First-principles data

Crystal; Space group; Case; Method; Shortest Br–Br distance [Å]
Mo2Zr2S7Br; Pm, #6; close dopant pair; PBE+D3(BJ); 3.336